Sc<sub>2</sub>RhZn (110) surface (#123), 9.1 Å thick by PBEsol => theoretical band gap 0.00 eV
Ti<sub>6</sub>PtTe<sub>2</sub> (10-10) surface (#189), 12.5 Å thick by HISS => theoretical band gap 0.00 eV
ZrMo<sub>2</sub>SiC<sub>4</sub> (11-20) surface (#156), 3.4 Å thick by HISS+SOC (remark: doubtful) => theoretical band gap 0.24 eV
CaPb4S5 (Immm) by SG4 => theoretical band gap 0.66 eV
HfTi5Ga6 (Immm), (001) surface, 17.9 Å film by r²SCAN => theoretical band gap 0.00 eV
Rh<sub>3</sub>In (#59) by PBEsol => theoretical band gap 0.00 eV
Ta<sub>4</sub>PtNi, (101) slab, roughly 8 Å in thickness, outermost Ni sites occupied by Co by HSE06 => theoretical band gap 0.00 eV
CaCuAl (100) surface (#62), 7.0 Å thick by r2SCAN+D3(BJ)-ATM => theoretical band gap 0.00 eV
MgCdS<sub>2</sub> (11-20) surface (#160), 4.1 Å thick by HISS => theoretical band gap 4.15 eV
Pb<sub>2</sub>CdS<sub>3</sub> (001) surface (#63), 8.7 Å thick by HSE06 => theoretical band gap 1.81 eV
arsenopyrite-type FeAsTe (001) surface, 11.2 Å thick by WC => theoretical band gap 0.00 eV
TaO (110) surface (#221), 6.9 Å thick by HISS => theoretical band gap 0.00 eV
Pb<sub>5</sub>MgTeSe<sub>3</sub>S<sub>2</sub> (#107) by HSE06 => theoretical band gap 0.64 eV
LaSbO<sub>4</sub> (#88) by HSE06 => theoretical band gap 4.59 eV
WTe<sub>2</sub> (#187), two-dimensional crystal, 3-layer stack by HSE06 => theoretical band gap 1.42 eV; vs expt.: WTe2 (1T', 6-layer polytype): band gap 0.06 eV (quantum spin Hall monolayer on bilayer graphene/6H-SiC, ARPES)
CaZnP (110) surface (#12), 7.4 Å thick by HSE06 => theoretical band gap 0.24 eV
CoAuIn3 (P3m1), (11-20) surface, 4.5 Å film by HSE06 => theoretical band gap 0.00 eV
Ga3AlN2P2 (R3m), (11-20) surface, 8.8 Å film by HSE06 => theoretical band gap 1.30 eV
LaPt<sub>4</sub> (#139) by LDA => theoretical band gap 0.00 eV
La5RuSn2 (Pbam), (010) surface, 6.2 Å film by HSE06 => theoretical band gap 0.00 eV
PdTl6 (P4/mmm) by PBEsol => theoretical band gap 0.00 eV
K<sub>2</sub>PuCl<sub>6</sub> (110) surface (#12), 11.7 Å thick by HSE06 => theoretical band gap 3.29 eV
MnAl<sub>2</sub> (010) surface (#70), 9.8 Å thick by HSE06 => theoretical band gap 0.00 eV
VCr<sub>8</sub> (100) surface (#139), 12.7 Å thick by HSE06 => theoretical band gap 0.00 eV
SrCaI4 (P2/m) by LDA => theoretical band gap 3.46 eV
Bi<sub>6</sub>Se<sub>2</sub>S<sub>4</sub>Te<sub>3</sub> (#8) by rev-vdW-DF2 => theoretical band gap 0.46 eV
RuCuAl3 (I4mm), (110) surface, 4.4 Å film by PBEsol => theoretical band gap 0.00 eV
OsO<sub>2</sub>Cl<sub>2</sub> (#139), two-dimensional crystal, 2-layer stack by PBEsol+SOC => theoretical band gap 0.00 eV
ErCu2Si2 (I4/mmm), (100) surface, 3.9 Å film by PBEsol => theoretical band gap 0.00 eV
TiPtSe<sub>2</sub>Te<sub>2</sub> (#8) by rev-vdW-DF2 (remark: doubtful: it relaxed to a cell whose proportions differ from the given one's by over 8%) => theoretical band gap 0.00 eV
Ru<sub>2</sub>PtNiAl<sub>4</sub> (#166) by HSE03 => theoretical band gap 0.00 eV
Hf<sub>3</sub>SiO<sub>8</sub> (#71) by HSE06@PBE => theoretical band gap 4.61 eV